| compound | space group | system | method | remark | result |
|---|---|---|---|---|---|
| InGa3As4 | Amm2, orthorhombic | +3% biaxial strain in the (001) plane | GGA-PBEsol | - | volume 24.8 Å³ per atom |
| Ca2RuTaO6 | I4/m, tetragonal | - | r²SCAN | - | density of states within about 0.2 eV of the Fermi level 0.272 states/eV per atom; spin polarisation near the Fermi level -99.50 %; largest spin moment on one atom 0.613 μB |
| SnSi3 | Pmma, orthorhombic | - | GFN1-xTB (tight binding) | - | volume 24.3 Å³ per atom |
| InAgTi2O6 | I-42m, tetragonal | - | GGA-PBE | - | energy of formation -2.08 eV per atom |
| InGa2Al2N5 | R3m | -0.8% biaxial strain in the (11-20) plane | r²SCAN | - | lattice constant a 3.194 Å; lattice constant c 39.42 Å; density 5.376 g/cm³; mean distance to the nearest neighbour 1.922 Å; shortest distance from Al to its first shell of neighbours 1.846 Å; longest distance from Al to its first shell of neighbours 1.946 Å |
| CuGaSi | P4/nmm, tetragonal | - | GGA-PBE | doubtful | density of states within about 0.4 eV of the Fermi level 0.286 states/eV per atom; energy relative to the F-43m order -23.56 meV/atom |
| HfTa2Nb3C6 | Cm, monoclinic | +1.5% biaxial strain in the (100) plane | GGA-PBEsol | - | volume 11.4 Å³ per atom |
| Al2SeS | P-6m2 | - | PBE+D3(BJ) | without LO-TO splitting | top optical phonon 484 cm⁻¹ |
| AgCuAl2 | Cm, monoclinic | - | vdW-DF | - | volume 16.3 Å³ per atom |
| AlSn | P-6m2, hexagonal | -1.5% uniaxial strain along [0001] | GGA-PBE | - | density of states within about 0.2 eV of the Fermi level 0.393 states/eV per atom; uniaxial stress, positive in tension -1.721 GPa |
| Ti2PtNiSi4 | Pm, monoclinic | -1.6% biaxial strain in the (001) plane | GGA-PBE | - | lattice constant a 5.330 Å; lattice constant b 3.607 Å; lattice constant c 6.119 Å; density 6.519 g/cm³; mean distance to the nearest neighbour 2.405 Å; shortest distance from Si to its first shell of neighbours 2.290 Å |
| ScAlO3 | R-3c, rhombohedral | at 20 GPa | GGA-PBEsol | - | change in volume -8.024 % |